DFT results

hexagonal close-packed Pd, at a pressure of 4.5 GPa by AM05 → density of states within about 0.2 eV of the Fermi level 2.314 states/eV per atom, mean Fermi velocity 2.390 10⁵ m/s
CaCO3 (Pnma, orthorhombic), biaxially strained by +1% in the (010) plane by PET-OMat-S (machine-learned potential) → energy relative to the unstrained cell 0.763 meV/atom, mean in-plane stress, positive in tension 0.915 GPa